DFT results

| Compound | Symmetry | Case | Functional | Result |
|---|---|---|---|---|
| Pd10SeS7 | P1 | -1% uniaxial strain along [010] | GGA-PBEsol | density of states within about 0.4 eV of the Fermi level 0.424 states/eV per atom; energy relative to the unstrained cell 0.476 meV/atom; uniaxial stress, positive in tension -0.888 GPa |
| Ru11Si5 | Pm-3m | - | optB88-vdW | density of states within about 0.4 eV of the Fermi level 0.918 states/eV per atom; spin polarisation near the Fermi level -8.88 %; largest spin moment on one atom 0.524 μB |
| TaNb2Si6 | P1 | - | vdW-DF-cx | density of states within about 0.4 eV of the Fermi level 0.314 states/eV per atom |
| Zn5Ir6Al | Immm | - | r2SCAN+SOC | density of states within about 0.4 eV of the Fermi level 0.669 states/eV per atom |